crystal	symmetry	system	theory	E_vac − EF [eV]
(001) orthorhombic TaPt2 surface	Pnma, #62	17.0 Å film	mBEEF	4.27
(110) B2 LaAg surface	-	15.9 Å film	r2SCAN	2.85
IrTe5	C2/m	(010) surface, 10.2 Å film	r2SCAN+SOC	4.83
Cs2TlMnCl6	-	(110)-cut slab, about 8 Å thick (on the ordered crystal's own axes), with I for the outermost Cl	r2SCAN	5.68